With DFT-LDA, we obtain for Sr-doped, O-deficient anatase TiO2 (1 Sr_Ti + 1 V_O in 16 f.u.) (lowest arrangement found, stress-free, space group Pm, the ideal anatase cell's axes a ≤ b) (remark: the same calculation in r2SCAN+rVV10 missed its lab check; the cell is polar, so this may be a frozen ferroelectric's response) a soft-mode frequency along a of 256 cm-1, a soft-mode frequency along b of 133 cm-1, a soft-mode frequency along c of 322 cm-1, a soft-mode share of the ionic permittivity along a of 0.18, a soft-mode share of the ionic permittivity along b of 0.21 and a soft-mode share of the ionic permittivity along c of 0.39. With DFT (PBEsol), we obtain for rutile-structured TiO2 with 2 aluminum substituted for titanium and 1 missing oxygen atom per 8 formula units (lowest arrangement found, (101) film clamped to the lattice of RuO2, space group P1, the ideal rutile cell's axes) (remark: the same calculation in r2SCAN+rVV10 missed its lab check; r2SCAN+rVV10 missed a lab check of how strain shifts anatase's soft mode; undoped rutile TiO2 comes out much too soft) a soft-mode frequency along a of 266 cm-1, a soft-mode frequency along b of 266 cm-1, a soft-mode frequency along c of 127 cm-1, a soft-mode share of the ionic permittivity along a of 0.17, a soft-mode share of the ionic permittivity along b of 0.14 and a soft-mode share of the ionic permittivity along c of 0.27. With DFT-LDA, we obtain for a SrTiO3–SrZrO3 perovskite superlattice with (111) orientation (2 and 2 cation planes in turn, stress-free, space group Pc, pseudocubic axes a ≤ b ≤ c) (remark: the same calculation in r2SCAN+rVV10 missed its lab check; omits the quantum motion that keeps real SrTiO3 non-polar) a soft-mode frequency along a of 109 cm-1, a soft-mode frequency along b of 95 cm-1, a soft-mode frequency along c of 95 cm-1, a soft-mode share of the ionic permittivity along a of 0.15, a soft-mode share of the ionic permittivity along b of 0.17 and a soft-mode share of the ionic permittivity along c of 0.17. Calculations on Hf-doped SrTiO3 perovskite (1 Hf replacing Ti per 4 f.u.) ((001) film clamped to the lattice of SrVO3, space group P4, pseudocubic axes a ≤ b) with DFT-LDA (remark: the same calculation in r2SCAN+rVV10 missed its lab check; for one orientation of the dopants; the cell is polar, so this may be a frozen ferroelectric's response; r2SCAN+rVV10 missed a lab check of how strain shifts anatase's soft mode; omits the quantum motion that keeps real SrTiO3 non-polar) yield a soft-mode frequency along a of 141 cm-1, a soft-mode frequency along b of 141 cm-1, a soft-mode frequency along c of 135 cm-1, a soft-mode share of the ionic permittivity along a of 0.12, a soft-mode share of the ionic permittivity along b of 0.12 and a soft-mode share of the ionic permittivity along c of 0.21. Calculations on rutile TiO2 with 2 Y for Ti and 1 O vacancy in 8 formula units (lowest arrangement found, (101) film clamped to the lattice of SnO2, space group P1, the ideal rutile cell's axes) with r2SCAN+rVV10 (remark: this method missed its lab check; r2SCAN+rVV10 missed a lab check of how strain shifts anatase's soft mode; undoped rutile TiO2 comes out much too soft) yield a soft-mode frequency along a of 220 cm-1, a soft-mode frequency along b of 220 cm-1, a soft-mode frequency along c of 123 cm-1, a soft-mode share of the ionic permittivity along a of 0.12, a soft-mode share of the ionic permittivity along b of 0.13 and a soft-mode share of the ionic permittivity along c of 0.27. Calculations on a SrTiO3–BaZrO3 perovskite superlattice with (111) orientation (3 and 1 cation planes in turn, stress-free, space group P1, pseudocubic axes a ≤ b ≤ c) with DFT-LDA (remark: the same calculation in r2SCAN+rVV10 missed its lab check; functionals disagree on how polar it is; the cell is polar, so this may be a frozen ferroelectric's response; omits the quantum motion that keeps real SrTiO3 non-polar) yield a soft-mode frequency along a of 75 cm-1, a soft-mode frequency along b of 75 cm-1, a soft-mode frequency along c of 92 cm-1, a soft-mode share of the ionic permittivity along a of 0.73, a soft-mode share of the ionic permittivity along b of 0.12 and a soft-mode share of the ionic permittivity along c of 0.45. With DFT-LDA, we obtain for the perovskite phase of SrTiO3 ((110) film at +0.5% biaxial strain, space group Cc, pseudocubic axes a ≤ b) (remark: the same calculation in r2SCAN+rVV10 missed its lab check; functionals disagree on how polar it is; the cell is polar, so this may be a frozen ferroelectric's response; its symmetry isn't settled; r2SCAN+rVV10 missed a lab check of how strain shifts anatase's soft mode; omits the quantum motion that keeps real SrTiO3 non-polar) a soft-mode frequency along a of 19 cm-1, a soft-mode frequency along b of 19 cm-1, a soft-mode frequency along c of 19 cm-1, a soft-mode share of the ionic permittivity along a of 0.60, a soft-mode share of the ionic permittivity along b of 0.58 and a soft-mode share of the ionic permittivity along c of 0.80. With DFT (PBEsol), we obtain for the perovskite phase of PbZrO3 (stress-free, space group R3c, pseudocubic axes a ≤ b ≤ c) (remark: the same calculation in r2SCAN+rVV10 missed its lab check; the cell is polar, so this may be a frozen ferroelectric's response) a soft-mode frequency along a of 57 cm-1, a soft-mode frequency along b of 58 cm-1, a soft-mode frequency along c of 58 cm-1, a soft-mode share of the ionic permittivity along a of 0.15, a soft-mode share of the ionic permittivity along b of 0.11 and a soft-mode share of the ionic permittivity along c of 0.11. Calculations on (Al, P) co-doped rutile TiO2 with 1 Al and 1 P on Ti sites in 8 formula units (lowest arrangement found, stress-free, space group P1, the ideal rutile cell's axes a ≤ b) with r2SCAN+rVV10 (remark: this method missed its lab check; the cell is polar, so this may be a frozen ferroelectric's response; undoped rutile TiO2 comes out much too soft) yield a soft-mode frequency along a of 107 cm-1, a soft-mode frequency along b of 142 cm-1, a soft-mode frequency along c of 154 cm-1, a soft-mode share of the ionic permittivity along a of 0.17, a soft-mode share of the ionic permittivity along b of 0.14 and a soft-mode share of the ionic permittivity along c of 0.24. With r2SCAN+rVV10, we obtain for rock-salt MgO ((111) film clamped to the lattice of NbN, space group R-3m, pseudocubic axes a ≤ b ≤ c) (remark: this method missed its lab check; r2SCAN+rVV10 missed a lab check of how strain shifts anatase's soft mode) a soft-mode frequency along a of 328 cm-1, a soft-mode frequency along b of 328 cm-1, a soft-mode frequency along c of 328 cm-1, a soft-mode share of the ionic permittivity along a of 0.68, a soft-mode share of the ionic permittivity along b of 0.68 and a soft-mode share of the ionic permittivity along c of 0.68. With r2SCAN+rVV10, we obtain for the rutile polymorph of TiO2 ((100) film strained 25% of the way to the lattice of RuO2, space group Pnnm, the ideal rutile cell's axes) (remark: this method missed its lab check; functionals disagree on whether it's polar; its symmetry isn't settled; r2SCAN+rVV10 missed a lab check of how strain shifts anatase's soft mode; undoped rutile TiO2 comes out much too soft) a soft-mode frequency along a of 93 cm-1, a soft-mode frequency along b of 97 cm-1, a soft-mode frequency along c of 60 cm-1, a soft-mode share of the ionic permittivity along a of 0.99, a soft-mode share of the ionic permittivity along b of 0.99 and a soft-mode share of the ionic permittivity along c of 1. With DFT-LDA, we obtain for anatase TiO2 with 2 Sr for Ti and 2 O vacancies in 8 formula units (lowest arrangement found, stress-free, space group P-1, the ideal anatase cell's axes a ≤ b) (remark: the same calculation in r2SCAN+rVV10 missed its lab check; the anatase cell is probably only metastable; the anatase cell is partly reconstructed) a soft-mode frequency along a of 445 cm-1, a soft-mode frequency along b of 576 cm-1, a soft-mode frequency along c of 235 cm-1, a soft-mode share of the ionic permittivity along a of 0.16, a soft-mode share of the ionic permittivity along b of 0.14 and a soft-mode share of the ionic permittivity along c of 0.13. Calculations on (In, Nb) co-doped SrTiO3 perovskite (1 In and 1 Nb on Ti sites per 4 f.u.) (lowest arrangement found, stress-free, space group P1, pseudocubic axes a ≤ b ≤ c) with r2SCAN+rVV10 (remark: this method missed its lab check; functionals disagree on how polar it is; the cell is polar, so this may be a frozen ferroelectric's response; omits the quantum motion that keeps real SrTiO3 non-polar) yield a soft-mode frequency along a of 120 cm-1, a soft-mode frequency along b of 32 cm-1, a soft-mode frequency along c of 60 cm-1, a soft-mode share of the ionic permittivity along a of 0.24, a soft-mode share of the ionic permittivity along b of 0.11 and a soft-mode share of the ionic permittivity along c of 0.35. Calculations on perovskite SrZrO3 with 4 Ca for Sr in 8 formula units (one quasi-random cell, stress-free, space group Pm, pseudocubic axes a ≤ b ≤ c) with DFT (PBEsol) (remark: the same calculation in r2SCAN+rVV10 missed its lab check; the perovskite cell's tilts and polarity may come from its cation order; the cell is polar, so this may be a frozen ferroelectric's response) yield a soft-mode frequency along a of 59 cm-1, a soft-mode frequency along b of 158 cm-1, a soft-mode frequency along c of 172 cm-1, a soft-mode share of the ionic permittivity along a of 0.12, a soft-mode share of the ionic permittivity along b of 0.15 and a soft-mode share of the ionic permittivity along c of 0.11. Calculations on a perovskite CaTiO3 supercell of 8 formula units with 2 Ti replaced by Ga and 1 O removed (lowest arrangement found, stress-free, space group Pm, pseudocubic axes a ≤ b ≤ c) with r2SCAN+rVV10 (remark: this method missed its lab check; the cell is polar, so this may be a frozen ferroelectric's response) yield a soft-mode frequency along a of 112 cm-1, a soft-mode frequency along b of 128 cm-1, a soft-mode frequency along c of 83 cm-1, a soft-mode share of the ionic permittivity along a of 0.26, a soft-mode share of the ionic permittivity along b of 0.36 and a soft-mode share of the ionic permittivity along c of 0.15. With DFT-LDA, we obtain for (Sc, Sb) co-doped rutile TiO2 with 2 Sc and 2 Sb on Ti sites in 8 formula units (lowest arrangement found, stress-free, space group C2/m, the ideal rutile cell's axes a ≤ b) (remark: the same calculation in r2SCAN+rVV10 missed its lab check; undoped rutile TiO2 comes out much too soft) a soft-mode frequency along a of 198 cm-1, a soft-mode frequency along b of 198 cm-1, a soft-mode frequency along c of 333 cm-1, a soft-mode share of the ionic permittivity along a of 0.13, a soft-mode share of the ionic permittivity along b of 0.13 and a soft-mode share of the ionic permittivity along c of 0.70.